Formula; Symmetry; Method; Result
Hf₂SnN MAX phase; P6₃/mmc, #194; DFT-r2SCAN; volume 16.6 Å3/atom
Ti2Pd9Au; P4/mmm; DFT-r2SCAN; formation enthalpy -0.50 eV/atom